Computed values

| crystal | case | functional | remark | result |
|---|---|---|---|---|
| substitutional defect La_Mo in an unsupported 2H-MoTe₂ sheet one monolayer thick | - | HSE06 | may be a broken-symmetry spin state; such sites, shapes and spins missed their lab check | μ_spin, net, at charge -2 1 Bohr magnetons |
| substitutional Si on the C site near the SiO₂/4H-SiC(1-100) interface | 0.7 Å into the 4H-SiC from interface 1, at a site bonded to 4 Si | HSE06 | one site in one model | net magnetic moment (spin only) in charge state +2 0.00 Bohr magnetons; nearest-neighbour distance of the Si atom (Si–O), q = +2 1.621 Å; intrinsic atomic orbital charge, Si atom, q = +2 0.85 e |
| (V_N + O) near the interface of GaN(1-100) with overlying SiO₂ | 0.5 Å into the GaN from interface 1 | HSE06 | one site in one model | net magnetic moment (spin only) in charge state +1 0.00 Bohr magnetons; nearest-neighbour distance of the O atom (O–Si), q = +1 1.788 Å; intrinsic atomic orbital charge, O atom, q = +1 -0.75 e |
| Si dangling bond (backed by three O) with added S near the interface of SiO2 on Si0.75Ge0.25(001) strained to Si | 3.6 Å into the amorphous SiO2 from interface 2 | HSE06 | one site in one model | net magnetic moment (spin only) in charge state -1 0.00 Bohr magnetons; nearest-neighbour distance of the S atom (S–Si), q = -1 2.009 Å; intrinsic atomic orbital charge, S atom, q = -1 -0.80 e |